{"compound": "rhombohedral Pt3AlB", "space_group": "R-3c, rhombohedral", "method": "r2SCAN", "density of states at the Fermi level with spin-orbit coupling [per eV per atom]": 0.15, "atomisation energy per atom including spin-orbit effects [eV per atom]": 5.63}
{"compound": "Mn2PdAu9", "space_group": "P4/mmm", "method": "r2SCAN", "density of states at the Fermi level with spin-orbit coupling [per eV per atom]": 0.36}
{"compound": "tetragonal TlCuBr2F", "space_group": "P4/mmm, tetragonal", "method": "r2SCAN", "density of states at the Fermi level with spin-orbit coupling [per eV per atom]": 0.27}
{"compound": "La2RuAu", "space_group": "Amm2", "method": "r2SCAN", "density of states at the Fermi level with spin-orbit coupling [per eV per atom]": 0.51}
{"compound": "tetragonal Zr2IrAl8", "space_group": "P4/mmm, tetragonal", "method": "r2SCAN", "density of states at the Fermi level with spin-orbit coupling [per eV per atom]": 0.33, "atomisation energy per atom including spin-orbit effects [eV per atom]": 4.83}
{"compound": "orthorhombic MgPd8Sb2", "space_group": "Immm, orthorhombic", "method": "r2SCAN", "density of states at the Fermi level with spin-orbit coupling [per eV per atom]": 0.29}
{"compound": "orthorhombic RhPt2", "space_group": "Immm, orthorhombic", "method": "r2SCAN", "density of states at the Fermi level with spin-orbit coupling [per eV per atom]": 1.27, "atomisation energy per atom including spin-orbit effects [eV per atom]": 5.21}
{"compound": "Ti5CuSb2", "space_group": "I4/mcm", "method": "r2SCAN", "density of states at the Fermi level with spin-orbit coupling [per eV per atom]": 0.81}
{"compound": "VMnSb", "space_group": "F-43m", "method": "r2SCAN", "density of states at the Fermi level with spin-orbit coupling [per eV per atom]": 0.45}
{"compound": "monoclinic Mn4Sb3", "space_group": "C2/m, monoclinic", "method": "r2SCAN", "density of states at the Fermi level with spin-orbit coupling [per eV per atom]": 0.40}
{"compound": "cubic V6PtSn", "space_group": "Pm-3, cubic", "method": "r2SCAN", "density of states at the Fermi level with spin-orbit coupling [per eV per atom]": 1.01}
{"compound": "Co3InSn5", "space_group": "C2/m", "method": "r2SCAN", "density of states at the Fermi level with spin-orbit coupling [per eV per atom]": 0.16}
{"compound": "monoclinic WPt4Cu", "space_group": "C2/m, monoclinic", "method": "r2SCAN", "density of states at the Fermi level with spin-orbit coupling [per eV per atom]": 0.54, "atomisation energy per atom including spin-orbit effects [eV per atom]": 5.55}
{"compound": "tetragonal Mg2Pt9Sb", "space_group": "P4/mmm, tetragonal", "method": "r2SCAN", "density of states at the Fermi level with spin-orbit coupling [per eV per atom]": 0.64}
{"compound": "orthorhombic Cu2Au8Ge", "space_group": "Immm, orthorhombic", "method": "r2SCAN", "density of states at the Fermi level with spin-orbit coupling [per eV per atom]": 0.33}
{"compound": "hexagonal Zr5Bi3N", "space_group": "P6_3/mcm, hexagonal", "method": "r2SCAN", "density of states at the Fermi level with spin-orbit coupling [per eV per atom]": 0.65}
{"compound": "Ag2AuAsTe4", "space_group": "P2/m", "method": "r2SCAN+rVV10", "density of states at the Fermi level with spin-orbit coupling [per eV per atom]": 0.24}
{"compound": "tetragonal Ti3Mn2Pt", "space_group": "P4/mmm, tetragonal", "method": "r2SCAN", "density of states at the Fermi level with spin-orbit coupling [per eV per atom]": 0.28, "atomisation energy per atom including spin-orbit effects [eV per atom]": 4.72}
{"compound": "tetragonal LaHfIn6", "space_group": "P4/mmm, tetragonal", "method": "r2SCAN", "density of states at the Fermi level with spin-orbit coupling [per eV per atom]": 0.39}
{"compound": "tetragonal ScV2Pt9", "space_group": "P4/mmm, tetragonal", "method": "r2SCAN", "density of states at the Fermi level with spin-orbit coupling [per eV per atom]": 0.83, "atomisation energy per atom including spin-orbit effects [eV per atom]": 5.66}
{"compound": "monoclinic Ce3Hf2ZrP6", "space_group": "C2/m, monoclinic", "method": "r2SCAN", "density of states at the Fermi level with spin-orbit coupling [per eV per atom]": 0.74}
{"compound": "tetragonal CaIr2Al9", "space_group": "I4_1/amd, tetragonal", "method": "r2SCAN", "density of states at the Fermi level with spin-orbit coupling [per eV per atom]": 0.39, "atomisation energy per atom including spin-orbit effects [eV per atom]": 4.49}
{"compound": "trigonal LaMgPt2Ga2", "space_group": "P-3m1, trigonal", "method": "r2SCAN", "density of states at the Fermi level with spin-orbit coupling [per eV per atom]": 0.58}
{"compound": "CaMgSb", "space_group": "I4/mmm", "method": "r2SCAN+rVV10", "density of states at the Fermi level with spin-orbit coupling [per eV per atom]": 0.21}